Calculated properties

Calculations on LiNbO3-type ZnTiO3 (R3c) (-0.8% uniaxial strain parallel to [1-100]) with PET-MAD-S 1.6 (machine-learned potential) yield an energy relative to the unstrained cell of 0.429 meV/atom and a uniaxial stress, positive in tension of -1.778 GPa.
Calculations on Al2 As1 B1 P2 (P3m1) ((0001) biaxial strain, ε = +1%) with LDA yield an energy relative to the unstrained cell of 2.193 meV/atom and a mean in-plane stress, positive in tension of 1.954 GPa.
Calculations on L12 Ni3Sn (Pm-3m) (+3% equibiaxial strain in (001), other strain components zero) with PET-MAD-S 1.6 (machine-learned potential) yield an energy relative to the unstrained cell of 24.06 meV/atom and a mean in-plane stress, positive in tension of 9.443 GPa.
Calculations on Br8 Ca1 Sr3 (I4/mmm) (+3% uniaxial strain parallel to [001]) with WC yield an energy relative to the unstrained cell of 5.316 meV/atom and a uniaxial stress, positive in tension of 1.786 GPa.
With Stillinger-Weber (force field), we obtain for S1 Se2 Te1 Zn4 (Pmm2) (under +1.2% shear between [100] and [010]) an energy relative to the unstrained cell of 0.264 meV/atom and a shear stress of 0.298 GPa.
With r2SCAN+SOC, we obtain for Au2AgIn2Sn (P-4m2) (-0.75% biaxial strain in the (001) plane) (remark: doubtful) an energy relative to the unstrained cell of 0.264 meV/atom.
Calculations on Ru5 Si4 Ta1 (P4/mmm) ((110) biaxial strain, ε = -1.5%) with r2SCAN+SOC (remark: doubtful) yield an energy relative to the unstrained cell of 7.380 meV/atom.
With BEEF-vdW, we obtain for Cd4SSe2Te (R3m) (+2% biaxial strain in the (10-10) plane) an energy relative to the unstrained cell of 3.992 meV/atom and a mean in-plane stress, positive in tension of 1.145 GPa.
With mBEEF, we obtain for 2H-SiC (P6_3mc) (-1.5% uniaxial strain parallel to [0001]) an energy relative to the unstrained cell of 4.261 meV/atom and a uniaxial stress, positive in tension of -8.728 GPa.
Calculations on As1 P1 Ru1 (Pmn2_1) ((001) biaxial strain, ε = +3%) with BEEF-vdW yield an energy relative to the unstrained cell of 30.19 meV/atom and a mean in-plane stress, positive in tension of 9.601 GPa.
With r2SCAN, we obtain for galena (PbS) ((111) biaxial strain, ε = +2%) an energy relative to the unstrained cell of 5.400 meV/atom and a mean in-plane stress, positive in tension of 1.598 GPa.
With r2SCAN, we obtain for Al1 Ga2 N3 (P3m1) (+2% uniaxial strain parallel to [0001]) an energy relative to the unstrained cell of 5.294 meV/atom and a uniaxial stress, positive in tension of 7.859 GPa.
With r2SCAN, we obtain for Sr2AuBiO6 (C2/m) (+1.6% biaxial strain in the (010) plane) an energy relative to the unstrained cell of 3.668 meV/atom and a mean in-plane stress, positive in tension of 2.407 GPa.
Calculations on As1 In6 N1 P4 (R3) ((0001) biaxial strain, ε = +2%) with LDA yield an energy relative to the unstrained cell of 8.571 meV/atom and a mean in-plane stress, positive in tension of 2.833 GPa.
Calculations on GeSi5C5Sn (P3m1) (-0.8% biaxial strain in the (0001) plane) with PET-MAD-S 1.6 (machine-learned potential) yield an energy relative to the unstrained cell of 1.679 meV/atom and a mean in-plane stress, positive in tension of -2.635 GPa.
Calculations on Ba1 O3 Pd1 (P6_3mc) (+2.4% uniaxial strain parallel to [11-20]) with r2SCAN yield an energy relative to the unstrained cell of 2.727 meV/atom and a uniaxial stress, positive in tension of 2.356 GPa.
Calculations on Mg2C3 (Pnnm) (+6.75% shear strain between [001] and [010]) with r2SCAN yield an energy relative to the unstrained cell of 4.892 meV/atom and a shear stress of 1.863 GPa.
With PET-OMat-S (machine-learned potential), we obtain for C1 Mg1 N2 (R-3m) (under +1.5% shear between [11-20] and [1-100]) an energy relative to the unstrained cell of 0.373 meV/atom and a shear stress of 0.718 GPa.
Calculations on In2S3 (Imm2) (+2% uniaxial strain along [100], other dimensions held) with SevenNet-l3i5 (machine-learned potential) yield an energy relative to the unstrained cell of 1.975 meV/atom and a uniaxial stress, positive in tension of 1.113 GPa.
With PET-OMat-S (machine-learned potential), we obtain for AlPO4 (P21) (-1.2% biaxial strain in the (001) plane) an energy relative to the unstrained cell of 0.498 meV/atom and a mean in-plane stress, positive in tension of -0.409 GPa.
Calculations on Al2 As2 Ga1 P1 (I-4m2) ((001) biaxial strain, ε = +1.2%) with r2SCAN yield an energy relative to the unstrained cell of 2.421 meV/atom and a mean in-plane stress, positive in tension of 1.485 GPa.
With PBEsol+D3, we obtain for wurtzite InN (+1.5% uniaxial strain parallel to [1-100]) an energy relative to the unstrained cell of 1.429 meV/atom and a uniaxial stress, positive in tension of 2.014 GPa.
Calculations on As3 B2 Ga4 Sb3 (P3m1) ((0001) biaxial strain, ε = +0.5%) with PBEsol+D3(BJ) yield an energy relative to the unstrained cell of 0.363 meV/atom and a mean in-plane stress, positive in tension of 0.641 GPa.
Calculations on Be5Pt (F-43m) (+2.25% shear strain between [001] and [110]) with r2SCAN yield an energy relative to the unstrained cell of 2.364 meV/atom and a shear stress of 3.813 GPa.